{"compound": "interstitial O near the interface of SiO2 on Si(111)", "system": "0.5 Å into the Si from interface 2, bonded to 2 Si at charge 0, bonded to 2 Si at charge -2", "method": "DFT-HSE06", "remark": "one site in one model; shallow levels aren't counted", "stable charge across the gap of Si [e]": 0.00}
{"compound": "zinc-blende AlP", "space_group": "F-43m", "system": "interstitial silicon atom (Si_i), net charge +2 e", "method": "PBEsol (partly with r²SCAN force constants) + T-matrix", "remark": "not checked against measurements; the defect's scattering is probably a little low; a charged defect's resonance can depend on the cell's size", "lowest resonant phonon-scattering frequency (sharp or broad, from the scattering phase shifts) [THz]": 1.9}
{"compound": "bare monoclinic ZrO2(-111)", "system": "C atom (bonded to 3 H and S) of intact adsorbed MeSH, coverage 0.75 per nm²", "method": "r²SCAN ΔSCF on r²SCAN+rVV10 geometries", "remark": "not checked against measurements; at best metastable, as a reacted form is lower", "core-level C 1s binding-energy shift (relative to C bonded to 3 H and S in gaseous MeSH) [eV]": -0.73, "initial-state part of the C 1s shift (relative to C bonded to 3 H and S in gaseous MeSH) [eV]": 0.77, "final-state (screening) part of the C 1s shift (relative to C bonded to 3 H and S in gaseous MeSH) [eV]": -1.50}
{"compound": "hydroxylated hexagonal La2O3(0001) surface at a coverage of 10.0 OH nm⁻²", "system": "O atom (bonded to C, and to La of the surface; accepting an H bond from O) of intact adsorbed HCOOH, surface coverage 0.83 nm⁻²", "method": "HSE06 ΔSCF on r²SCAN+rVV10 geometries", "remark": "its lab check passed, but had no case like this; one of several forms of this termination; the surface is metastable, as it has a lower form; the substrate's O line converged slowly; at best metastable, as a reacted form is lower; a bond of the surface opens; a little less sure, as it converged slowly", "core-level O 1s binding-energy shift (relative to the substrate's own line) [eV]": 2.37}
{"compound": "initially bare monoclinic HfO2(-111), then modified (O replaced by 2 F: 5.3 per nm²)", "system": "recoil ejection of HfF4 from the surface, kick along the outward normal to the group HfF4 as a whole with ligands that it shared with its neighbours, which has 3 Hf-O, 1 Hf-F and 4 F-Hf bonds to the surface and whose Hf lies 1.86 Å below the highest atom, 1.31 nm² cell at 0 K", "method": "DFT-r2SCAN", "mean length of its Hf-O bonds to the surface (before the kick) [Å]": 2.17, "length of its Hf-F bond to the surface (before the kick) [Å]": 2.45, "mean length of its F-Hf bonds to the surface (before the kick) [Å]": 2.14, "mean Hf-F bond length within the group (before the kick) [Å]": 2.13, "total Bader charge of the group (before the kick) [e]": -0.13, "Bader charge of the kicked Hf (before the kick) [e]": 2.74}
{"compound": "gaseous MoCl3(NEt2)", "system": "name: trichloro(diethylamido)molybdenum", "method": "G0W0@ωB97X-D3(BJ)//ωB97X-D3(BJ)", "remark": "not checked against measurements", "binding energy of occupied level 13 (counted from the highest, with levels of like energy grouped) [eV]": 13.1, "binding energy of occupied level 14 (counted from the highest, with levels of like energy grouped) [eV]": 13.6, "binding energy of occupied level 15 (counted from the highest, with levels of like energy grouped) [eV]": 14.0, "binding energy of occupied level 16 (counted from the highest, with levels of like energy grouped) [eV]": 14.3, "binding energy of occupied level 17 (counted from the highest, with levels of like energy grouped) [eV]": 14.8, "binding energy of occupied level 18 (counted from the highest, with levels of like energy grouped) [eV]": 15.2}
{"compound": "cubic Y2O3", "space_group": "Ia-3", "system": "aluminum–hydrogen complex (Al_Y–H_i), charge +2, spin 1/2, on the Y site with 6 O at a mean 2.28 Å, about C1 symmetry, nucleus: O with 3 Y at 2.25 to 2.35 Å, with the most spin", "method": "DFT-HSE06", "principal ¹⁷O hyperfine value (smallest in size) [MHz]": 80.3, "principal ¹⁷O hyperfine value (middle in size) [MHz]": 81.8, "principal ¹⁷O hyperfine value (largest in size) [MHz]": -289, "core-polarization part of the isotropic ¹⁷O hyperfine coupling [MHz]": 105}
{"compound": "α-cristobalite SiO2(101) surface with 4.9 single silanol groups per nm²", "system": "band of the O-H stretch of OH bonded to Si (one mode per cell) at the reacting site after the step O-HfCl3* + tBuOH → O-HfCl2(OtBu)* + HCl (earlier: HfCl4 binds at O-H and loses Cl as HCl), 1.6 nm² per periodic cell", "method": "DFT-PBEsol", "remark": "such values missed their lab check in r2SCAN+rVV10; the product may have lower forms", "harmonic wavenumber [cm-1]": 3625}
{"compound": "H/Si0.5Ge0.5(100)-(2×1) at a coverage of one H on each dimer atom", "system": "etch step H2O2(g) → H2O (near the surface, with no covalent bond to it) + O (on the site's neighbour Si and a further Si), with the surface's Si-Si parted (the first reaction of H2O2 near the Ge-Si back bond of (*Ge)(*Si)(*SiH)GeH), near the site: one Si that starts bonded to Si at 2.34, Si at 2.36, Si at 2.39 and Ge at 2.40 Å, 1.22 nm² cell", "method": "transition-state theory on r²SCAN+rVV10", "remark": "this method missed its lab check on barriers; another bond may react more easily; one random arrangement of the alloy", "log10 of the rate of crossing the barrier in s⁻¹ (from the gas at 1 Torr, per free site, 25 °C)": -5.0, "log10 of the rate of crossing the barrier in s⁻¹ (from the gas at 1 Torr, per free site, 250 °C)": -1.9, "log10 of the rate of crossing the barrier in s⁻¹ (from the gas at 1 Torr, per free site, 600 °C)": -0.1, "log10 of the rate constant of crossing the barrier in s⁻¹ (from the adsorbed state, 25 °C)": 0.3, "log10 of the rate constant of crossing the barrier in s⁻¹ (from the adsorbed state, 250 °C)": 5.2, "log10 of the rate constant of crossing the barrier in s⁻¹ (from the adsorbed state, 600 °C)": 7.9}
{"compound": "tetragonal polymorph of Hf0.5Zr0.5O2 (P42/nmc) with 12.5% of its cation sites taken by Sc and 6.25% by W", "system": "no applied stress, one SQS realization with cell contents Hf13Zr13Sc4W2O64", "method": "DFT-PBEsol", "remark": "the same calculation in r2SCAN+rVV10 missed its lab check; the tetragonal cell is distorted, and is tetragonal only on average", "mean static permittivity (at fixed strain)": 43.9, "lowest principal static permittivity (at fixed strain)": 21.3, "middle principal static permittivity (at fixed strain)": 46.3, "highest principal static permittivity (at fixed strain)": 64.2}
{"compound": "4H-SiC", "space_group": "P63mc", "system": "B on C's site next to Ge on Si's site, 4H polytype, charge +1, spin 1, on the hexagonal site of Si and the quasi-cubic site of C, about C1 symmetry, nucleus: Si with 3 C at 1.88 to 1.89 Å and 1 B at 1.93 Å, 1.93 Å from the atom with the most spin", "method": "DFT-HSE06", "remark": "the ground state is unsure; the isotropic part lacks core polarization", "principal ²⁹Si hyperfine value (smallest in size) [MHz]": 17.2, "principal ²⁹Si hyperfine value (middle in size) [MHz]": 17.3, "principal ²⁹Si hyperfine value (largest in size) [MHz]": 18.4}
{"compound": "ordered Hf0.5Zr0.5O2", "space_group": "Pc", "system": "carbon–carbon complex (C_O–C_O), polar orthorhombic phase, Hf and Zr in alternate (001) planes, charge -1, spin 1/2, on the O site with 2 Hf and 2 Zr at a mean 2.19 Å and the O site with 2 Hf and 2 Zr at a mean 2.19 Å, about C1 symmetry, nucleus: Zr with 6 O at 2.04 to 2.76 Å and 2 C at 2.17 to 2.21 Å, 2.21 Å from the atom with the most spin", "method": "PBEsol on HSE06 geometries", "remark": "this charge is never the stable one", "net spin on the atom (in its Voronoi cell) [electrons]": 0.018}